In8 Ni4 Y1 (I4/mmm) by r²SCAN => electron occupation of the 5p subshell per indium atom 2.2, band center ε_5p − EF of occupied In states -3.91 eV
Rh7 Sc4 Sn6 (Im-3m) by r²SCAN => position of the reflectivity dip 440 nm, dip reflectivity R_dip 44 %